First-principles data

r²SCAN run on sodium manganese titanium sulfide Na4Mn3TiS8 (space group No. 166) finished: magnetisation = 0.15 T, spin polarisation at Fermi level = 37 %